crystal, case, method, remark, s-orbital spin population in the atom's PAW sphere [electrons], p-projected spin density integrated over the atomic PAW sphere [electrons]
amorphous InGaZnO4 of low density (5.24 g/cm³), "O atom (neighbours Ga at 1.82 Å (which has 3 O), Zn at 1.92 Å (4 O), In at 2.24 Å (6 O); 1.96 Å from the defect) at an O vacancy (charge +1; the missing O was bonded to 1 Ga and 2 Zn; nearest metals Ga at 1.5 Å, Zn at 1.8 Å, Zn at 2.1 Å, Zn at 3.4 Å and Ga at 3.6 Å)", HSE06 on r²SCAN geometries, a learned potential made the glass; this form is never the stable one in HSE06, 0.006, 0.063